Computed values

- PdSe2 (Pa-3): optPBE-vdW formation energy per atom -0.2 eV/atom
- triclinic Sc$_4$AsTeSe$_3$ (#2), P-1 chemical order, 39% hetero-pairs: DFT (PBEsol) formation energy per atom -1.5 eV/atom